Calculated properties

| formula | symmetry | case | functional | remark | result | experimental value |
|---|---|---|---|---|---|---|
| Ba-Sn compound Ba₂Sn | #62 | p-type carriers | HSE06 + spin-orbit coupling | - | maximum power factor divided by relaxation time at 300 K with a Seebeck coefficient magnitude of at least 100 μV/K 3.7 ×10¹⁰ W/(m K² s); maximum power factor divided by relaxation time at 600 K with a Seebeck coefficient magnitude of at least 100 μV/K 12 ×10¹⁰ W/(m K² s) | - |
| MgS | P63mc | - | DFT-r2SCAN | - | Mg RMS displacement per axis at 298 K 0.111 Å; S RMS displacement per axis at 298 K 0.105 Å | - |
| barium iron silver phosphide BaFeAgP | #129 | - | r²SCAN + spin-orbit coupling | - | magneto-crystalline anisotropy energy density K_MCA 0.25 MJ/m³; MCA energy 0.14 meV per magnetic atom | - |
| Rb2CuAuI6 | C2/m | - | r²SCAN+rVV10 | - | EFG V_zz (Au) 7.58 ×10²¹ V/m²; η_Q(Au) 0.08; magnitude of the Au quadrupole coupling constant 100 MHz; highest Au NQR frequency 50.2 MHz | - |
| BaSnSi3O9 | P-6c2 | Sb on Sn's site, in the growth that favours it most | r²SCAN with HSE06 band edges | - | defect formation energy ΔH_D,q (q = 0, E_F = E_V) 1.28 eV | - |
| lanthanum nitride La₂N | #166 | - | r²SCAN+rVV10 | - | PDOS(E_F) of lanthanum 5d orbitals per eV per atom of La 0.34; PDOS(E_F) of lanthanum 4f orbitals per eV per atom of La 0.046; PDOS(E_F) of nitrogen 2p orbitals per eV per atom of N 0.043 | - |
| barium manganese tantalum oxide Ba₄MnTa₃O₁₂ | #229 | - | DFT-r2SCAN | - | Curie temperature T_C 204 K; T_ord (mean field) 237 K; paramagnetic Curie–Weiss temperature 237 K; spin stiffness D 399 meV Å²; micromagnetic exchange stiffness 2.3 pJ/m | - |
| SrEuGe2N4 | I-4 | - | r²SCAN+U | - | Curie temperature T_C 3.2 K; T_ord (mean field) 4.2 K; paramagnetic Curie–Weiss temperature 4.2 K; spin stiffness D 1.4 meV Å² | - |
| BiB3O6 | Pca21 | electrons | r²SCAN + spin-orbit coupling | - | maximum power factor per unit relaxation time (PF/τ) at 300 K 5.9 ×10¹⁰ W/(m K² s); maximum power factor per unit relaxation time (PF/τ) at 600 K 11 ×10¹⁰ W/(m K² s); maximum power factor per unit relaxation time (PF/τ) at 900 K 15 ×10¹⁰ W/(m K² s) | - |
| Sr-Au-Al compound Sr₃Au₂Al₇ | #166 | - | DFT-r2SCAN | - | EFG V_zz (Au) -17.7 ×10²¹ V/m²; η_Q(Au) 0.00; magnitude of the Au quadrupole coupling constant 235 MHz; highest Au NQR frequency 117 MHz | - |
| Pb₂ZrTiO₆(110) [perovskite (100)] on an AlInAs₂(001) [zincblende (100)] substrate | - | - | r²SCAN+rVV10 with HSE06 band edges | - | VBO (Pb₂ZrTiO₆ relative to AlInAs₂) -2.31 eV; CBO (Pb₂ZrTiO₆ relative to AlInAs₂) -0.60 eV | - |
| CuIn₂SeS₃ | #1 | - | DFT-r2SCAN | - | rms vibrational amplitude of Se in the a direction at 298 K 0.127 Å; root-mean-square displacement of selenium atoms along b at 298 K 0.124 Å; u_rms,∥c(Se, 298 K) 0.133 Å; rms vibrational amplitude of S in the a direction at 298 K 0.122 Å; root-mean-square displacement of sulfur atoms along b at 298 K 0.133 Å; u_rms,∥c(S, 298 K) 0.119 Å | - |
| CdSbP | #5 | - | r²SCAN+rVV10 | - | rms vibrational amplitude of P in the a direction at 298 K 0.100 Å; root-mean-square displacement of phosphorus atoms along b at 298 K 0.103 Å; u_rms,∥c(P, 298 K) 0.096 Å | - |
| Ti-Ta-Sn compound Ti₅TaSn₂ | #115 | - | DFT-r2SCAN | - | paramagnetic Curie–Weiss temperature 216 K | - |
| Cu₃POSe₃ | #8 | substitutional Cr on the Cu site, site 4b at 0.17 0.28 0.59 | DFT-HSE06 | - | (+/0) charge transition level above the VBM 0.58 eV; donor ionization energy (+/0) 0.69 eV | - |
| barium iridium arsenide BaIrAs | #198 | - | r²SCAN+rVV10 | - | EFG V_zz (Ir) 29.1 ×10²¹ V/m²; η_Q(Ir) 0.00 | - |
| magnesium manganese gold oxide MgMnAu₂O₆ | #15 | - | r²SCAN+U | - | EFG V_zz (Au) -7.79 ×10²¹ V/m²; η_Q(Au) 0.53; magnitude of the Au quadrupole coupling constant 103 MHz; highest Au NQR frequency 53.8 MHz | - |
| HfTiO₄ (hafnium titanate) | #119 | - | GW (G0W0@r²SCAN) | - | theoretical smallest direct gap 4.16 eV; theoretical band gap with SOC 3.80 eV; theoretical lowest direct bandgap including spin-orbit interaction 4.15 eV | HfTiO4 (orthorhombic, Pbcn): optical gap = 3.42 eV (film, as deposited, indirect allowed transition, XPS Hf:Ti 0.48:0.52, optical absorption) |
| Sr₅NbN₄F₂ | #38 | - | DFT-HSE06 | - | theoretical E_gap 1.0 eV | - |
| manganese iron germanide MnFe₂Ge₃ | #65 | - | r²SCAN + spin-orbit coupling | - | magneto-crystalline anisotropy energy density K_MCA 0.44 MJ/m³; MCA energy 0.082 meV per magnetic atom | - |
| CsNa2MnO4 | I-42m | - | r²SCAN + spin-orbit coupling | - | Mn orbital moment for magnetization along [110] -0.021 Bohr magnetons | - |
| YMg2AgAu4 | R-3m | - | DFT-r2SCAN | - | EFG V_zz (Ag) -0.58 ×10²¹ V/m² | - |
| Sn₃GeO₈ | #71 | substitutional Al on the Sn site, site 4f at 0.25 0.5 0, in the growth that favours it most | r²SCAN with HSE06 band edges | - | formation energy (E_F = E_g/2) 1.48 eV | - |
| Ba3CdTa2O9 | P-3m1 | W on Ta's site | r²SCAN with HSE06 band edges | further charges may be stable | emission bandwidth at 300 K for hole capture by a center of charge 0 0.67 eV | - |